Computed values

With SevenNet-0 (machine-learned potential), we obtain for ScZrSe$_3$ (P-6c2) a shear modulus (VRH average) of 22.52 GPa, a Young's modulus (Voigt–Reuss–Hill average) of 53.83 GPa, an elastic stiffness coefficient c$_{11}$ of 54.00 GPa, an elastic stiffness coefficient c$_{12}$ of 17.17 GPa, an elastic stiffness coefficient c$_{13}$ of 10.22 GPa and an elastic stiffness coefficient c$_{33}$ of 84.49 GPa.
Calculations on B at the N position (B$_{\mathrm{N}}$) (next to 1 Mo and 5 W) in ZrW$_2$MoN$_2$ (P4mm) (x_B = 12.5%) with r2SCAN+SOC yield a N(E) within ~0.4 eV of E$_F$ of 0.591 states/eV per atom.
Calculations on Ir substituting for Zr in ZrSiO4 (I41/amd) (1 in 6) with r²SCAN yield a net magnetic moment of the simulation cell (spin only) of 1 Bohr magnetons and a highest spin magnetic moment among all atomic sites of 0.699 Bohr magnetons.
Calculations on Rh$_8$Ni (I4/mmm) with HISS yield a N(E) within ~0.2 eV of E$_F$ of 0.948 states/eV per atom.
Calculations on neutral Ga on the La site (Ga$_{\mathrm{La}}$) in La$_2$Au$_4$Ga$_3$Sb (P-4m2) (30 atoms per supercell) with HISS yield a N(E) within ~0.4 eV of E$_F$ of 0.351 states/eV per atom.
Calculations on Zr substituting for Hf (site 2 of 3) in Hf3S4Te2 (P3m1) (1 in 12) with rVV10 yield a N(E) within ~0.4 eV of E$_F$ of 0.247 states/eV per atom.
With GGA-PBEsol, we obtain for Ga at the Si position (Ga$_{\mathrm{Si}}$) (9-fold site) in PdNi$_2$Si$_4$ (R-3m) (1 in every 16 substituted) a N(E) within ~0.4 eV of E$_F$ of 0.286 states/eV per atom.
Calculations on a neutral Ti vacancy (V$_{\mathrm{Ti}}$) (site 1 of 4) in Ti$_8$Al$_3$ (C2/m) (33-site supercell, μ_Al at the Al-rich limit) with r²SCAN yield a formation enthalpy of 1.90 eV.
Calculations on the (001) face of NaCl-type gadolinium monobismuthide (d$_{slab}$ = 15.7 Å) with r²SCAN (remark: doubtful) yield a N(E) within ~0.2 eV of E$_F$ of 0.098 states/eV per atom and a DOS spin polarization near E$_F$ of 48.98 %.
With GGA-PBEsol, we obtain for the (001) face of Zn$_2$ZrF$_8$ (C2/m) (d$_{slab}$ = 4.3 Å) a specific surface energy of 0.17 J/m².
With GGA-PBEsol, we obtain for the (10-11) surface of PtPd2Te6 (R-3) (11.3 Å film) a N(E) within ~0.2 eV of E$_F$ of 0.434 states/eV per atom.
With MACE-MPA-0 (machine-learned potential), we obtain for Ti$_6$WO$_{12}$ (R-3) a shear modulus (VRH average) of 51.98 GPa, a Young's modulus (Voigt–Reuss–Hill average) of 142.3 GPa, an elastic stiffness coefficient c$_{11}$ of 249.2 GPa, an elastic stiffness coefficient c$_{12}$ of 159.4 GPa, an elastic stiffness coefficient c$_{13}$ of 141.6 GPa and an elastic stiffness coefficient c$_{33}$ of 247.1 GPa.
With DFT-LDA, we obtain for a (10-10) surface slab of BaRh$_2$In (~12 Å thick, indexed on the ordered crystal's axes, outermost Rh replaced by Cu) a N(E) within ~0.2 eV of E$_F$ of 0.782 states/eV per atom.
With r²SCAN, we obtain for the (100) face of FrPbBi (Imm2) (d$_{slab}$ = 10.3 Å) a specific surface energy of 0.16 J/m².
Calculations on a neutral F vacancy (Vac$_{\mathrm{F}}$) in SrVZnF$_6$ (P312) (27 atoms per supercell) with BLYP yield a net magnetic moment of the simulation cell (spin only) of 8 Bohr magnetons and a highest spin magnetic moment among all atomic sites of 2.518 Bohr magnetons.
Calculations on a two-dimensional structure of ZnPS$_3$ (P-1) (thickness of 2 layers) with rVV10 yield an effective mass of electrons of 0.35 m₀.
Calculations on the (100) surface of Nb2In5 (P4/mbm) (5.0 Å film) with GGA-PBEsol yield a calculated band gap of 0.00 eV.
Calculations on the (111) face of Sc$_6$Si$_2$C (Fm-3m) (d$_{slab}$ = 15.0 Å) with HSE yield a N(E) within ~0.2 eV of E$_F$ of 0.733 states/eV per atom.
With MACE-MPA-0 (machine-learned potential), we obtain for Hf$_6$AuAs$_2$ (P-62m) a bulk elastic modulus of 146 GPa.
Calculations on Re incorporated on the Sn sublattice in orthorhombic Cd2SnO4 (1 of 4 replaced) with r2SCAN+D3(BJ) yield a net magnetic moment of the simulation cell (spin only) of 2.938 Bohr magnetons.
With rVV10, we obtain for neutral interstitial Rb (Rb$_{\mathrm{i}}$) in RbO$_8$ (P4/mmm) (36 atoms per supercell) a N(E) within ~0.4 eV of E$_F$ of 0.486 states/eV per atom.
Calculations on a sheet of MoReS3Se (Cm) (3 layers) with optB86b-vdW (remark: doubtful) yield a workfunction of 4.34 eV.
With DFT-LDA, we obtain for the (100) face of YNiSiN (P4/nmm) (d$_{slab}$ = 9.0 Å) a calculated band gap of 0.00 eV.
With r2SCAN-L, we obtain for the (100) face of AuAg$_4$In (C2/m) (d$_{slab}$ = 17.3 Å) (remark: doubtful: it includes the strain energy of another functional's geometry) a specific surface energy of 0.84 J/m².